First-principles data

r2SCAN+D3(BJ) run on VW3 intermetallic [Fm-3m] finished: density of states within about 0.2 eV of the Fermi level = 0.387 states/eV per atom, mean Fermi velocity = 7.329 10⁵ m/s, Drude plasma energy (mean over directions) = 6.978 eV, resistivity times mean free path, ρλ (mean over directions) = 9.136 10⁻¹⁶ Ω m²
DFT (PBEsol) run on Eu4CdSTe4 [R3m] finished: density of states within about 0.2 eV of the Fermi level = 1.582 states/eV per atom, spin polarisation near the Fermi level = 96.19 %, largest spin moment on one atom = 6.843 μB
rev-vdW-DF2 run on hafnium sulfide (Hf2S) [P6_3/mmc] (remark: doubtful) finished: density of states within about 0.2 eV of the Fermi level = 0.472 states/eV per atom
r2SCAN meta-GGA run on TaMo4 [I4/mmm] finished: density of states within about 0.2 eV of the Fermi level = 0.396 states/eV per atom, Drude plasma energy (mean over directions) = 6.614 eV, Drude plasma energy (in the basal plane) = 6.756 eV, Drude plasma energy (along c) = 6.322 eV, resistivity times mean free path, ρλ (mean over directions) = 9.973 10⁻¹⁶ Ω m², resistivity times mean free path, ρλ (in the basal plane) = 9.668 10⁻¹⁶ Ω m²
rev-vdW-DF2 run on B2 RuAl [Pm-3m], -3% uniaxial strain along [111] finished: density of states within about 0.2 eV of the Fermi level = 0.774 states/eV per atom, mean Fermi velocity = 5.653 10⁵ m/s, energy relative to the unstrained cell = 13.28 meV/atom, uniaxial stress, positive in tension = -10.97 GPa
r2SCAN+D3(BJ) run on V3Pt5 intermetallic [Amm2] finished: density of states within about 0.2 eV of the Fermi level = 0.944 states/eV per atom
r2SCAN meta-GGA run on Nb2Pd intermetallic [P4/nmm] finished: density of states within about 0.2 eV of the Fermi level = 0.787 states/eV per atom, Drude plasma energy (mean over directions) = 4.928 eV, Drude plasma energy (in the basal plane) = 5.330 eV, Drude plasma energy (along c) = 4.006 eV, resistivity times mean free path, ρλ (mean over directions) = 9.992 10⁻¹⁶ Ω m², resistivity times mean free path, ρλ (in the basal plane) = 8.452 10⁻¹⁶ Ω m²
DFT (PBEsol) run on BaSrF2 [R-3m], +3% biaxial strain in the (0001) plane finished: density of states within about 0.2 eV of the Fermi level = 0.265 states/eV per atom, mean Fermi velocity = 2.620 10⁵ m/s, energy relative to the unstrained cell = 10.15 meV/atom, mean in-plane stress, positive in tension = 1.900 GPa
rVV10 run on hafnium tin selenide (HfSnSe4) [P2/m], on the lattice of HfTiSe4 finished: density of states within about 0.2 eV of the Fermi level = 0.252 states/eV per atom
r2SCAN+rVV10 run on TiVS3Se [Cm] finished: density of states within about 0.2 eV of the Fermi level = 0.330 states/eV per atom, spin polarisation near the Fermi level = 76.48 %, largest spin moment on one atom = 1.196 μB
HSE06 hybrid DFT run on Sc2SbSe [P4/mmm], on the lattice of In2SbSe finished: density of states within about 0.2 eV of the Fermi level = 0.451 states/eV per atom, mean Fermi velocity = 5.628 10⁵ m/s
DFT (PBEsol) run on scandium sulfide (Sc2S) [P6_3/mmc], on the lattice of Sc2Se finished: density of states within about 0.2 eV of the Fermi level = 1.687 states/eV per atom, Drude plasma energy (mean over directions) = 2.841 eV, Drude plasma energy (in the basal plane) = 2.547 eV, Drude plasma energy (along c) = 3.354 eV, resistivity times mean free path, ρλ (mean over directions) = 12.08 10⁻¹⁶ Ω m², resistivity times mean free path, ρλ (in the basal plane) = 13.96 10⁻¹⁶ Ω m²
HSE06 hybrid DFT run on lanthanum palladium gallium silicide (LaPdGaSi) [R3m] finished: density of states within about 0.2 eV of the Fermi level = 0.345 states/eV per atom, mean Fermi velocity = 6.785 10⁵ m/s
DFT (PBEsol) run on BaCuGaSn2 intermetallic [I4mm] finished: density of states within about 0.2 eV of the Fermi level = 0.332 states/eV per atom, shear modulus (Hill average) = 34.77 GPa, Young's modulus (Hill average) = 87.00 GPa, elastic constant C11 = 93.92 GPa, elastic constant C12 = 35.45 GPa, elastic constant C13 = 43.13 GPa
BEEF-vdW run on BaMgCu2 intermetallic [R-3m], on the lattice of BaMgAu2 finished: density of states within about 0.2 eV of the Fermi level = 0.557 states/eV per atom, mean Fermi velocity = 5.587 10⁵ m/s
r2SCAN meta-GGA run on Au [Fm-3m], -0.75% uniaxial strain along [111] finished: density of states within about 0.2 eV of the Fermi level = 0.270 states/eV per atom, mean Fermi velocity = 14.28 10⁵ m/s, Drude plasma energy (mean over directions) = 9.174 eV, Drude plasma energy (in the basal plane) = 9.167 eV, Drude plasma energy (along c) = 9.187 eV, resistivity times mean free path, ρλ (mean over directions) = 8.461 10⁻¹⁶ Ω m²; vs measured: unstrained Au (Fm-3m): plasma energy = 9 eV (Drude, interband term separate), plasma energy = 9.06 eV (Drude fit to measured dielectric function)
r2SCAN meta-GGA run on tungsten oxide (WO2) [Fm-3m] finished: density of states within about 0.2 eV of the Fermi level = 1.535 states/eV per atom, mean Fermi velocity = 1.925 10⁵ m/s, Drude plasma energy (mean over directions) = 4.574 eV, resistivity times mean free path, ρλ (mean over directions) = 5.316 10⁻¹⁶ Ω m²
r2SCAN meta-GGA run on silver bismuth telluride (Ag3BiTe4) [I-42m] finished: density of states within about 0.2 eV of the Fermi level = 0.551 states/eV per atom
WC run on TaNbMoNi intermetallic [F-43m], on the lattice of TaNbMoRh finished: density of states within about 0.2 eV of the Fermi level = 1.165 states/eV per atom, mean Fermi velocity = 3.066 10⁵ m/s, largest spin moment on one atom = 0.000 μB
vdW-DF3-opt1 run on Sc2Ru3Ni [R-3m] finished: density of states within about 0.2 eV of the Fermi level = 0.706 states/eV per atom
DFT (PBEsol) run on full-Heusler LuPd2Sn, on the lattice of ScPd2Sn finished: density of states within about 0.2 eV of the Fermi level = 0.424 states/eV per atom, mean Fermi velocity = 5.635 10⁵ m/s, Drude plasma energy (mean over directions) = 4.683 eV, resistivity times mean free path, ρλ (mean over directions) = 13.92 10⁻¹⁶ Ω m²
rev-vdW-DF2 run on ScZrRh2 intermetallic [Fm-3m] finished: density of states within about 0.2 eV of the Fermi level = 0.797 states/eV per atom, mean Fermi velocity = 4.229 10⁵ m/s
r2SCAN-L run on Ru2IrNi2Al5 [P4mm], +3% uniaxial strain along [100], other dimensions held finished: density of states within about 0.2 eV of the Fermi level = 0.424 states/eV per atom
r2SCAN+D3(BJ)-ATM run on PdAg5 [Cmmm] finished: density of states within about 0.2 eV of the Fermi level = 0.240 states/eV per atom
OFR2 run on ordered Cd0.8Zn0.2Se [R-3m] finished: density of states within about 0.2 eV of the Fermi level = 0.297 states/eV per atom
r2SCAN meta-GGA run on tantalum indium selenide (TaInSe2) [P-6m2] finished: density of states within about 0.2 eV of the Fermi level = 0.417 states/eV per atom, mean Fermi velocity = 4.771 10⁵ m/s, Drude plasma energy (mean over directions) = 3.600 eV, Drude plasma energy (in the basal plane) = 3.921 eV, Drude plasma energy (along c) = 2.853 eV, resistivity times mean free path, ρλ (mean over directions) = 23.23 10⁻¹⁶ Ω m²
HSE06 hybrid DFT run on yttrium palladium zinc germanide (YPdZnGe2) [I-4m2] finished: density of states within about 0.2 eV of the Fermi level = 0.166 states/eV per atom, shear modulus (Hill average) = 55.69 GPa, Young's modulus (Hill average) = 142.3 GPa, elastic constant C11 = 173.1 GPa, elastic constant C12 = 59.68 GPa, elastic constant C13 = 75.95 GPa
optPBE-vdW run on Ti2TaCN2 [Imm2] finished: density of states within about 0.2 eV of the Fermi level = 0.393 states/eV per atom
r2SCAN meta-GGA run on Ti2ZnAl [P4/mmm] finished: density of states within about 0.2 eV of the Fermi level = 0.879 states/eV per atom, mean Fermi velocity = 3.035 10⁵ m/s, Drude plasma energy (mean over directions) = 4.144 eV, Drude plasma energy (in the basal plane) = 4.484 eV, Drude plasma energy (along c) = 3.363 eV, resistivity times mean free path, ρλ (mean over directions) = 10.42 10⁻¹⁶ Ω m²
LAK run on silver tin fluoride (AgSnF6) [P-1] finished: density of states within about 0.2 eV of the Fermi level = 0.613 states/eV per atom
OFR2 run on Y2Ni3P4 [P-4m2] finished: density of states within about 0.2 eV of the Fermi level = 0.318 states/eV per atom
DFT (PBEsol) run on Mn3Pt2 intermetallic [P4/mmm] (remark: not the ground state; doubtful) finished: density of states within about 0.2 eV of the Fermi level = 0.808 states/eV per atom, spin polarisation near the Fermi level = 15.94 %, largest spin moment on one atom = 3.721 μB